First-principles data

Sb_3 cluster on a 1T-PtSe2 monolayer, unreacted with the surface by r2SCAN+rVV10 (remark: this method missed its lab check) => energy of the heaped or upright form less the flat-lying form 0.81 eV
NH3-facilitated splitting of the Si(OH)3-OB(OH)2 cluster (borosilicate glass model) at its Si-O linkage by a water molecule in aqueous medium, 3 added explicit waters, c(etchant) = 1 mol/L, along the associative path by PBE0-D3(BJ)/SMD//B3LYP-D4 (remark: this method missed its lab check) => Gibbs energy of the reactant complex relative to the separated reactants (25 °C) 0.3 kJ/mol, Gibbs energy of the first transition state relative to the separated reactants (Si-O forms and H transfer, 25 °C) 46.7 kJ/mol, Gibbs energy of the intermediate relative to the separated reactants (adduct, 25 °C) 28.2 kJ/mol, Gibbs energy of the second transition state relative to the separated reactants (Si-O breaks, 25 °C) 50.2 kJ/mol, Gibbs energy of the product complex relative to the separated reactants (25 °C) 4.6 kJ/mol
gaseous BeS, name: beryllium monosulfide by binary-encounter-Bethe (BEB) theory on G0W0 levels//ωB97X-D3(BJ) (remark: this method missed its lab check) => peak total electron-impact ionization cross section 7.52 Å²
inward diffusion of H at the Mo/Si-terminated tetragonal MoSi2(110) surface, the most weakly bound atom of an adsorbed layer of 9.3 H atoms/nm² (5 per cell), with the others left on the surface, from its most stable site on the surface to that up to 2.15 Å deep by RPBE on rescaled rev-vdW-DF2 geometries (remark: not checked against measurements; metastable, as a structure with two adatoms bonded lies lower) => overall barrier (without zero-point energy) 1.31 eV
beta-silicon carbide, substitutional iron impurity at the silicon site (Fe_Si), 3C polytype, charge 0, spin 2, about C3v symmetry, nucleus: Fe with 4 C at 1.97 to 1.99 Å, part of the defect and with the most spin by HSE06 (remark: transition-metal guests' couplings missed their lab check; may be spin-contaminated; the orbital term is left out, and may be large) => principal ⁵⁷Fe hyperfine value (smallest in size) -7.21 MHz, principal ⁵⁷Fe hyperfine value (middle in size) -7.21 MHz, principal ⁵⁷Fe hyperfine value (largest in size) -14.5 MHz, core-polarization part of the isotropic ⁵⁷Fe hyperfine coupling -28.9 MHz
HfF4 (-111), reaction Hf(Me2amd)* + 3 F* → Hf vacancy + HfF3(Me2amd)(g) (Me2amd = N,N'-dimethylacetamidinate) at a top Hf atom (originally bonded to 6 F), surface area of 1.78 nm² per cell by ωB97M-V//r2SCAN+rVV10 (remark: not checked against measurements) => desorption energy of the etch product 3.73 eV
adsorbed SiFI on the silicon-terminated (210) surface of HfSi (indexed with b < c < a) by rev-vdW-DF2 => net Bader charge on the adsorbate -0.48 e, work function change on adsorption (one adsorbate per 1.07 nm²) 0.31 eV, highest harmonic wavenumber of the adsorbate 788 cm-1
amorphous SiO2 with 4.1 × 10¹⁴ F atoms/cm², etch step (*O)SiF3 + NF3(g) → *ONF2 + SiF4(g) (NF3 breaking the last Si-O back bond; once the site has reacted with 1 HF), Si site with initial Si-F bond lengths of 1.56, 1.57 and 1.57 Å and Si-O of 1.61 Å, cleavage of the 1.61 Å bond, 1.45 nm² surface cell by rev-vdW-DF2//r2SCAN+rVV10 (remark: r2SCAN+rVV10 missed its lab check on barriers; a lower path may exist; one patch of a glass that a learned potential made; one site of one small amorphous model; the surface is metastable, as it has a lower form) => activation barrier (from the adsorbed state) 1.81 eV, transition-state energy (relative to the separated reactants) 1.67 eV, reverse barrier (from the adsorbed products) 2.09 eV, overall barrier (largest rise from any state to a later one, desorption included) 1.81 eV